1. La4Ir6O19 (I23): GGA-PBEsol computed band gap 0.00 eV
2. terbium metaborate (TbB3O6) (Pca21): HSE (remark: 4f levels left out) computed band gap 7.36 eV